Calculated properties

| Formula | Symmetry | Case | Method | Remark | Result |
|---|---|---|---|---|---|
| Cs2PoCl2Br4 | No. 139 | I incorporated on the Br sublattice, 1 out of 16 | HSE | - | unit cell dimension a 7.940 Å; c-axis length 11.21 Å; mean separation between the doped site and its nearest neighbour (NN) 2.962 Å; volume change per atom 1.114 % |
| orthorhombic WO3 | No. 60 | Fe incorporated on the W sublattice, 1 out of 8 | r²SCAN | - | mean distance between the dopant and its 6 nearest neighbours 1.857 Å; volume change per atom -4.476 % |
| Sr2B2S5 | P1 | P substituting for S (site 5 of 5), 1 in 20 | WC | - | calculated energy gap between occupied and unoccupied states 0.801 eV |
| ordered YTe0.5Se0.5(110) surface | No. 99 | 14.5 Å thick film | HSE | - | near-Fermi-level density of states (DOS, window half-width ≈ 0.2 eV) 0.412 states/eV per atom |
| Zn2Sn4CdBeTe8 | No. 2 | - | GGA-PBEsol | - | near-Fermi-level density of states (DOS, window half-width ≈ 0.4 eV) 0.285 states/eV per atom |
| Ni3V(10-10) surface | No. 194 | 8.5 Å thick film | HSE | - | near-Fermi-level density of states (DOS, window half-width ≈ 0.2 eV) 0.363 states/eV per atom |
| Ba6O5F | No. 12 | Se incorporated on the O sublattice (site 2 of 3), 1 out of 15 | HSE | - | substitution energy E_sub 2.07 eV |
| Cd4ZnTe5 | I-4 | (100) surface, 5.1 Å film | GGA-PBEsol | - | EA 3.82 eV |
| CoSb2O6 | P-31m | (10-10) surface, 9.0 Å film | PBEsol+SOC | not the ground state; doubtful: it includes the strain energy of another functional's geometry | E_surf 2.15 J/m^2 |
| Al8Ni | No. 139 | Sn incorporated on the Al sublattice (next to 11 Al and 1 Ni), 1 out of 24 | WC | doubtful: it includes the strain energy of another functional's geometry | substitution energy E_sub 0.80 eV |
| InRh8Ca3 | No. 8 | neutral Ca vacancy (next to 3 Ca, 1 In and 12 Rh), 36-atom supercell, elemental reference states | MACE-MPA-0 (machine-learned potential) | - | E_f 3.34 eV |
| Ca2Mg3Zn | P63/mmc | - | GGA-PBEsol | without LO-TO splitting | highest Γ-point phonon frequency 295 cm⁻¹ |
| BiMg4SbP2O12 | No. 38 | - | HSE | - | atomic volume 12.2 Å^3/atom |
| Al2ZnNi2 | No. 127 | - | GGA-PBEsol | - | near-Fermi-level density of states (DOS, window half-width ≈ 0.4 eV) 0.255 states/eV per atom; G_Hill 71.52 GPa; Young's modulus E in the Hill approximation 184.0 GPa; elastic tensor component C11 234.4 GPa; elastic tensor component C12 96.43 GPa; elastic tensor component C13 112.6 GPa |
| Ag7Pd3 | No. 2 | Pt incorporated on the Ag sublattice (site 3 of 4), 1 out of 21 | HSE | - | near-Fermi-level density of states (DOS, window half-width ≈ 0.4 eV) 0.220 states/eV per atom |
| ordered Cd0.25Zn0.375Hg0.375S0.25Te0.75 | No. 5 | - | SevenNet-0 (machine-learned potential) | - | incompressibility 38 GPa |